LDA run on Sn3ZnO4 (space group Fmm2) finished: relative energy vs. the Pmm2 ordering with 35% heteroatomic pairs = -11.88 meV/atom